DFT results

Q: What does rev-vdW-DF2 give for the TiSi(210) slab with one P atom substituted at the Si site 0.7 Å below its Si/Ti-terminated surface (a > c > b)?
A: The vertical position of P above the clean surface's outermost atoms is -0.70 Å, the P displacement from the ideal lattice site is 0.04 Å, the nearest P–Si separation is 2.40 Å, the nearest P–Ti separation is 2.47 Å, the partial charge on P from Bader analysis is -1.45 e and the maximum host-atom displacement is 0.07 Å.